Calculated properties

Ca2AgCoF8 (Cmmm); r²SCAN+U; states at the Fermi level 0.14 per eV per atom
LaNi2RuGa4 (R-3m); r2SCAN; states at the Fermi level 0.48 per eV per atom
Pd2VTe3 (P21/m); r²SCAN+rVV10; states at the Fermi level 0.53 per eV per atom
CoGe<sub>2</sub>RhY (No. 119); r2SCAN; states at the Fermi level 0.49 per eV per atom
AcLa<sub>3</sub>Ru (No. 12); r2SCAN; states at the Fermi level 1.08 per eV per atom
FeMnNiS<sub>3</sub> (No. 11); r²SCAN+rVV10; states at the Fermi level 0.12 per eV per atom
Ba<sub>2</sub>Mg<sub>6</sub>Zn<sub>3</sub> (No. 189); r2SCAN; states at the Fermi level 0.94 per eV per atom
Ba<sub>2</sub>Pd<sub>12</sub>Sn<sub>7</sub> (No. 147); r2SCAN; states at the Fermi level 0.51 per eV per atom
Co<sub>3</sub>Ni<sub>12</sub>Rh (No. 123); r2SCAN; states at the Fermi level 1.03 per eV per atom
Mn<sub>2</sub>O<sub>2</sub>Se (No. 139); r2SCAN; states at the Fermi level 0.23 per eV per atom
Hf<sub>2</sub>IrPd (No. 63); r2SCAN; states at the Fermi level 0.56 per eV per atom
AgCoPd<sub>2</sub> (No. 123); r2SCAN; states at the Fermi level 0.74 per eV per atom
AgLaMg<sub>2</sub> (No. 63); r2SCAN; states at the Fermi level 0.58 per eV per atom
CaNi<sub>4</sub>Sn<sub>12</sub> (No. 204); r2SCAN; states at the Fermi level 0.43 per eV per atom
As<sub>2</sub>EuNi (No. 63); r2SCAN; states at the Fermi level 0.47 per eV per atom
O<sub>2</sub>Os (No. 205); r2SCAN; states at the Fermi level 0.43 per eV per atom
Pd12InBi3 (P4/mmm); r2SCAN; states at the Fermi level 0.48 per eV per atom
Bi<sub>5</sub>La<sub>8</sub>Sb (No. 82); r²SCAN+rVV10; states at the Fermi level 0.82 per eV per atom
AuFTe<sub>2</sub> (No. 8); r²SCAN+rVV10; states at the Fermi level 0.033 per eV per atom
Bi<sub>2</sub>La<sub>4</sub>Sn (No. 122); r²SCAN+rVV10; states at the Fermi level 0.78 per eV per atom
Pa2RhC2 (I4/mmm); r2SCAN; states at the Fermi level 0.52 per eV per atom
Ag<sub>7</sub>Ga<sub>5</sub> (No. 12); r2SCAN; states at the Fermi level 0.27 per eV per atom
CsCu<sub>3</sub>MnSe<sub>4</sub> (No. 11); r2SCAN; states at the Fermi level 0.32 per eV per atom
AuGaMg<sub>2</sub>Sr (No. 107); r2SCAN; states at the Fermi level 0.62 per eV per atom